Relaxed structures from a DFT study of gaseous AsMe2(OtBu); name: (tert-butoxy)dimethylarsine

They can include metastable forms and fragments. An ion may have rearranged or come apart. Learned potentials proposed many of the starting structures.

The neutral form of AsMe2(OtBu) (1 As, 6 C, 15 H and 1 O atoms, singlet), relaxed in ωB97X-D3(BJ):
23
pbc="F F F"
As -0.791 -1.417 -0.374
C -2.344 -1.668 0.768
H -2.957 -2.494 0.377
H -2.939 -0.744 0.794
H -2.015 -1.919 1.786
C -1.763 -0.786 -1.943
H -2.42 0.05 -1.661
H -1.052 -0.449 -2.71
H -2.366 -1.609 -2.358
C 1.583 0.639 -1.051
C 0.972 0.642 0.354
C 1.775 -0.258 1.299
C 0.908 2.068 0.903
O -0.397 0.208 0.3
H 2.609 1.04 -1.034
H 1.63 -0.384 -1.459
H 0.977 1.26 -1.729
H 1.822 -1.289 0.916
H 1.302 -0.276 2.293
H 2.807 0.113 1.409
H 1.917 2.501 0.989
H 0.306 2.703 0.235
H 0.437 2.068 1.897

The cation of AsMe2(OtBu) (1 As, 6 C, 15 H and 1 O atoms, charge +1, doublet), relaxed in ωB97X-D3(BJ):
23
pbc="F F F"
As -1.61 -0.418 -0.232
C -2.911 0.616 -1.174
H -3.909 0.204 -0.974
H -2.685 0.575 -2.247
H -2.839 1.653 -0.809
C -1.899 -0.28 1.666
H -2.936 -0.59 1.861
H -1.753 0.775 1.944
H -1.203 -0.927 2.213
C 1.488 0.772 1.005
C 1.224 -0.048 -0.252
C 1.289 -1.55 0.003
C 2.129 0.369 -1.403
O -0.144 0.302 -0.733
H 0.84 0.466 1.84
H 2.53 0.625 1.325
H 1.339 1.844 0.808
H 2.313 -1.832 0.29
H 1.023 -2.115 -0.903
H 0.63 -1.856 0.833
H 3.178 0.174 -1.136
H 1.889 -0.199 -2.314
H 2.018 1.442 -1.614

The anion of AsMe2(OtBu) (1 As, 6 C, 15 H and 1 O atoms, charge -1, doublet), relaxed in ωB97X-D3(BJ):
23
pbc="F F F"
As -0.882 -1.995 -0.51
C -2.411 -1.788 0.703
H -3.344 -2.151 0.24
H -2.49 -0.718 0.952
H -2.228 -2.358 1.628
C -1.65 -0.954 -1.993
H -1.806 0.073 -1.628
H -0.944 -0.932 -2.839
H -2.603 -1.388 -2.34
C 1.453 0.713 -1.026
C 0.894 0.712 0.42
C 1.822 -0.162 1.301
C 0.942 2.164 0.956
O -0.403 0.257 0.459
H 2.481 1.12 -1.088
H 1.458 -0.316 -1.42
H 0.794 1.319 -1.671
H 1.798 -1.201 0.933
H 1.442 -0.163 2.337
H 2.871 0.192 1.307
H 1.965 2.588 0.959
H 0.294 2.804 0.334
H 0.547 2.184 1.986

The neutral form of AsMe(OtBu) (1 As, 5 C, 12 H and 1 O atoms, doublet), relaxed in ωB97X-D3(BJ):
19
pbc="F F F"
As -1.08 0.627 -1.706
C 0.117 1.173 -3.138
H 0.763 0.331 -3.427
H 0.749 2.007 -2.799
H -0.478 1.493 -4.006
C -0.747 -1.587 0.65
C 0.03 -0.269 0.717
C -0.737 0.78 1.528
C 1.418 -0.496 1.313
O 0.279 0.225 -0.614
H -0.864 -2.018 1.657
H -1.753 -1.435 0.227
H -0.212 -2.311 0.018
H -0.193 1.737 1.521
H -0.854 0.451 2.573
H -1.741 0.95 1.11
H 1.977 -1.225 0.707
H 1.984 0.447 1.328
H 1.343 -0.879 2.344

The cation of AsMe(OtBu) (1 As, 5 C, 12 H and 1 O atoms, charge +1, singlet), relaxed in ωB97X-D3(BJ):
19
pbc="F F F"
As -0.418 1.495 -1.397
C 0.324 1.2 -3.125
H 0.695 0.172 -3.235
H 1.155 1.92 -3.248
H -0.434 1.446 -3.888
C -0.776 -1.67 0.65
C -0.062 -0.329 0.751
C -0.89 0.719 1.476
C 1.345 -0.457 1.319
O 0.155 0.082 -0.682
H -0.909 -2.085 1.66
H -1.77 -1.558 0.191
H -0.184 -2.383 0.058
H -0.385 1.698 1.506
H -1.036 0.396 2.517
H -1.891 0.837 1.029
H 1.941 -1.167 0.729
H 1.857 0.516 1.337
H 1.283 -0.832 2.352

The anion of AsMe(OtBu) (1 As, 5 C, 12 H and 1 O atoms, charge -1, singlet), relaxed in ωB97X-D3(BJ):
19
pbc="F F F"
As -1.985 0.483 -1.2
C -2.926 0.413 0.556
H -2.405 0.941 1.374
H -3.102 -0.631 0.867
H -3.911 0.894 0.411
C 1.37 0.509 -1.395
C 0.649 -0.252 -0.271
C 1.448 -1.512 0.095
C 0.517 0.653 0.964
O -0.61 -0.717 -0.712
H 2.372 0.853 -1.078
H 1.481 -0.146 -2.275
H 0.762 1.381 -1.687
H 2.466 -1.263 0.445
H 0.924 -2.066 0.891
H 1.526 -2.171 -0.785
H 0.025 0.103 1.782
H -0.106 1.524 0.705
H 1.505 1.004 1.314
